With harmonic transition-state theory on r²SCAN+rVV10//rev-vdW-DF2, we obtain for *CH2NH → *CHNH + *H over Pt(111) (remark: the same calculation in rev-vdW-DF2 missed its lab check on barriers) a log10 of the forward rate constant in s⁻¹ (200 °C) of 7.1, a log10 of the forward rate constant in s⁻¹ (300 °C) of 8.3, a log10 of the forward rate constant in s⁻¹ (400 °C) of 9.1, a log10 of the backward rate constant in s⁻¹ (300 °C, per site at unit coverages) of 4.1 and a log10 of the reaction probability per collision from the gas (300 °C) of 0.0. With r²SCAN+rVV10, we obtain for the ligand transfer F* + GeCl4 → Cl* + GeFCl3, which hands Cl to a top Al atom (originally bonded to 6 F) on α-AlF3(01-12) at the hexacoordinated surface site (1.92 nm² cell) (remark: the saddle may be that of another motion) a Bader charge of the reacting Al atom at the transition state of 2.66 e, a Bader charge of the reacting F atom at the transition state of -0.89 e, a Bader charge of the reacting Ge atom at the transition state of 1.97 e and a Bader charge of the reacting Cl atom at the transition state of -0.54 e. Calculations on the reaction Y* + 3 F* + 2 HNMe2(g) → Y vacancy + YF(NMe2)2(g) + 2 HF(g) at a top Y atom (originally bonded to 8 F) on YF3(010) surface (1.66 nm² cell) with ωB97M-V//r²SCAN+rVV10 (remark: r2SCAN+rVV10 missed its lab check on which materials etch) yield an overall reaction energy per atom removed of 9.56 eV. Calculations on butyltrihydroxysilane adsorbed on amorphous HfO2 with 6.7 OH/nm² (1.19 nm² cell, gas at 10 Pa) with transition-state theory on ωB97M-V//r²SCAN+rVV10 (remark: not checked against measurements; one patch of a glass that a learned potential made) yield a log10 of the equilibrium fractional coverage by the intact molecule, ignoring reactions (250 °C) of 0.0.